When the point defect Nb_Mn in Sn2Mn in No. 140 (sublattice concentration 1/8) is calculated with PBEsol (remark: doubtful), the energy of substitution is -0.23 eV.
When a film, in (110) orientation, of Mn2As (ca. 8 Å thick, outermost manganese exchanged for copper) is calculated with HISS, the magnetic moment per atom is 1.05 Bohr magnetons per atom.
When the point defect Al_Co (site 3 of 4) in FeCo in No. 99 (sublattice concentration 1/16) is calculated with r²SCAN, the DOS near EF (about ±0.4 eV) is 0.506 states/eV per atom, the spin polarization around the Fermi energy is -48.41 %, the M_tot per cell is 71.97 μ_B and the maximum atom-resolved spin moment is 2.877 μ_B.
When a neutral N vacancy (site 3 of 4) in ScAlN2 in P2/m (24-atom cell, from the pure elements) is calculated with PET-OMat-S (machine-learned potential), the E_f is 3.59 eV.
When Ru substituting for Ti in BaTiO3 in Amm2 (1 in 6) is calculated with HSE06 (remark: doubtful: the cell isn't fully relaxed), the energy of substitution is 6.83 eV.
When In3ZnAg3(0001) surface in No. 194 (8.9 Å thick) is calculated with r2SCAN+D3(BJ)-ATM, the work function Φ is 4.20 eV.
We ran optPBE-vdW on Ag7Pd5(100) surface in No. 12 (6.4 Å thick) (remark: doubtful) and found that its DOS near EF (about ±0.2 eV) is 0.503 states/eV per atom.
When CuNiYLa in No. 38 is calculated with r2SCAN+rVV10, the DOS near EF (about ±0.4 eV) is 0.785 states/eV per atom.
When W3VB8 in No. 191 is calculated with PBEsol, the polycrystalline transverse sound velocity is 3.860 km s⁻¹ and the elastic-constant Debye temperature TD is 629.0 K.
We ran PET-OMAD-S (machine-learned potential) on the (110) surface of IrGe2 in Fm-3m (16.7 Å film) and found that its surface energy is 1.10 J/m^2.
We ran r²SCAN on Ga8Cu3Pd2(010) surface in No. 65 (6.1 Å thick) and found that its work function Φ is 4.54 eV.
We ran r2SCAN+D3(BJ) on the neutral point defect V_Se (site 2 of 5) in Pt4S2Se5Te in No. 156 (36-atom host supercell) and found that its DOS near EF (about ±0.4 eV) is 0.279 states/eV per atom.